Calculated properties

At the ωB97X-D3(BJ) level, the transition state of the gas-phase ligand exchange Pt(acac)2 + Zn(C2H5)2 → Pt(C2H5)(acac) + Zn(C2H5)(acac) (singlet path; acac: acetylacetonate) shows a breaking Pt–O bond length of 1.99 Å, a Mayer bond order (MBO) of the Pt–O bond being broken of 0.75, a breaking Zn–C bond length of 2.03 Å, a Mayer bond order (MBO) of the Zn–C bond being broken of 0.84, a distance between the Pt and C atoms of the bond being made of 2.64 Å and a Mayer's bond order for the nascent platinum-carbon bond of 0.17. According to ωB97X-D3(BJ), the transition state of the gas-phase ligand exchange Pt(acac)2 + AlH(CH3)2 → PtH(acac) + Al(acac)(CH3)2 (singlet path; acac: acetylacetonate) has a breaking Pt–O bond length of 2.01 Å, a Mayer bond order (MBO) of the Pt–O bond being broken of 0.75, a breaking Al–H bond length of 1.65 Å, a Mayer bond order (MBO) of the Al–H bond being broken of 0.75, a distance between the Pt and H atoms of the bond being made of 2.08 Å and a Mayer's bond order for the nascent platinum-hydrogen bond of 0.20. At the ωB97X-D3(BJ) level, gaseous Pt(acac) (name: (acetylacetonato)platinum) shows a centre-to-ligand Pt–O distance of 2.037 Å and an O–Pt–O interatomic angle of 101 deg. According to ωB97X-D3(BJ), the protonolysis reaction PtCl2(CO)2(g) + CH3OH(g) → Pt(CH3O)Cl(CO)2(g) + HCl(g) has a newly formed Pt–O bond distance in product 1 of 1.96 Å, a Mayer bond order of the first product's new platinum–oxygen bond of 0.75, a Hirshfeld charge of Pt in the first product of 0.37 e, a distance between the newly bonded H and Cl atoms in the second product of 1.28 Å and a Mayer bond order of the new H-Cl bond in the second product of 0.99. At the PBE0-D3(BJ) level, gaseous Pt(acac)2 (acac: acetylacetonato) shows a d(Pt-O), centre to ligand of 1.976 Å, a partial charge on the central Pt from IAO population analysis of 0.84 e and a q(Pt) of the central atom from Bader analysis of 1.01 e.